Simulation summary

Task: estimate the HSE06@PBE result for Ga2CS (space group R3m) (+2% uniaxial strain along [0001]).
Answer: theoretical VBM–CBM gap 1.68 eV

Q: What does PW91 give for Mg4CdHgAs4 (space group Pm, no. 6)?
A: The theoretical VBM–CBM gap is 0.20 eV.

Task: estimate the optB88-vdW result for SrZrNi4P4 (space group C2/m, no. 12) (-1.5% (100) biaxial strain, out-of-plane dimension fixed).
Answer: theoretical VBM–CBM gap 0.00 eV

Task: estimate the PBE0 result for In2TeSe (space group R3m).
Answer: theoretical VBM–CBM gap 1.20 eV